DFT-HSE06 gives ordered Hf0.5Zr1.5Pd in P4mm an elastic tensor component C33 of 158.7 GPa, an elastic tensor component C44 of 65.52 GPa, a ν (Hill average) of 0.313, a longitudinal sound velocity vl (polycrystalline) of 4.730 km/s, a vt (polycrystal) of 2.467 km/s and a θD from elastic constants of 303.4 K.